Computed values

Within SevenNet-0 (machine-learned potential), Ti<sub>2</sub>PtPdCu<sub>2</sub>Al<sub>2</sub> (P-4m2, No. 115) (remark: doubtful: it relaxed to a cell whose proportions differ from the given one's by over 8%) is found to have a V/N of 14.4 Å³ per atom. Cr<sub>6</sub>ZnSi (P4/mmm, No. 123) was studied in r²SCAN (remark: doubtful), where its theoretical electronic band gap equals 0.00 eV. Within HSE06, TaRe (Pm-3m, No. 221) (remark: doubtful: it includes the strain energy of another functional's geometry) is found to have an E<sub>f</sub> of -0.61 eV/atom. Pb3Hg5S6Se2 (P3m1) was studied in r²SCAN, where its theoretical density equals 6.832 g cm⁻³, its mean nearest-neighbor separation equals 2.655 angstrom, its lattice parameter a equals 4.250 angstrom, its c-axis length equals 30.68 angstrom and its average Pb-site bond length (4 nearest neighbors) equals 2.895 angstrom. Within PBEsol+DMFT, Zr<sub>3</sub>Rh<sub>2</sub>NiGa<sub>3</sub> (P-62m, No. 189) is found to have a theoretical electronic band gap of 0.00 eV. Within r²SCAN, CaAg<sub>2</sub>SiS<sub>3</sub>Se (P1, No. 1) is found to have a directionally averaged hole effective mass (harmonic mean) of 0.393 mₑ. Within WC, CuGa<sub>3</sub>Bi<sub>2</sub>Te<sub>2</sub> (P-4m2, No. 115) (remark: doubtful: it includes the strain energy of another functional's geometry) is found to have an E<sub>f</sub> of -0.04 eV/atom. Ni<sub>2</sub>CuGa (I4/mmm, No. 139) was studied in PET-OMat-S (machine-learned potential) (remark: without LO-TO splitting), where its top zone-centre optical mode equals 265 1/cm. HfZr<sub>2</sub>S<sub>4</sub>Se<sub>2</sub> (P-3m1, No. 164) was studied in HISS, where its theoretical electronic band gap equals 1.59 eV. Sc<sub>2</sub>Ni<sub>5</sub>RhB<sub>4</sub> (Cmmm, No. 65) was studied in PBEsol, where its transverse elastic wave velocity in the polycrystal equals 4.223 km/s and its elastic-constant Debye temperature T<sub>D</sub> equals 637.1 K. PdSnTe<sub>2</sub> (R-3m, No. 166) was studied in BLYP, where its E<sub>f</sub> equals -0.17 eV/atom. BaSrCa<sub>2</sub>Si<sub>2</sub> (Pmn2<sub>1</sub>, No. 31) was studied in PBEsol (remark: without LO-TO splitting), where its top zone-centre optical mode equals 234 1/cm. Within Stillinger-Weber (force field), Hg<sub>5</sub>S<sub>2</sub>SeTe<sub>2</sub> (I-4m2, No. 119) is found to have a V/N of 28.9 Å³ per atom. Within HSE06, CuGeF6 (P-1) (-0.5% biaxial strain in the (001) plane) is found to have a minimum optical phonon frequency ω<sub>min</sub> at the Γ point (imaginary modes negative) of 92.19 1/cm. VGa3 (I4/mmm) was studied in HSE06, where its elastic stiffness coefficient c<sub>33</sub> equals 264.9 GPa, its elastic stiffness coefficient c<sub>44</sub> equals 84.03 GPa, its Hill-averaged Poisson ratio equals 0.215, its polycrystalline longitudinal sound velocity equals 5.837 km/s, its transverse elastic wave velocity in the polycrystal equals 3.516 km/s and its elastic-constant Debye temperature T<sub>D</sub> equals 475.8 K. MnTlAl<sub>2</sub> (I4/mmm, No. 139) was studied in r²SCAN (remark: not the ground state), where its magnetic moment per atom equals 0.84 μB/atom.